First-principles data

Formula & Case & Functional & Remark & Gain in potential energy (at 38.9 fs) [eV] & Gain in potential energy (at 47.9 fs) [eV] & Gain in potential energy (at 56.9 fs) [eV] & Gain in potential energy (at 65.9 fs) [eV] & Gain in potential energy (at 74.9 fs) [eV] & Gain in potential energy (at 115 fs) [eV] \\
\hline
hydroxylated monoclinic HfO$_2$(001) with 7.6 bridging OH per nm² & one impact of a neutral 25 eV Ar atom, incident along the normal, aimed at a point 0.1 Å from the highest Hf atom, on a line that passes 1.83 Å from O at the top and 1.78 Å from O 0.3 Å below the top, slab at 0 K, depths below the host's highest atom, negative above it & r²SCAN molecular dynamics & one trajectory, not a mean & 5.66 & 4.32 & 5.89 & 7.21 & 8.00 & 8.24 \\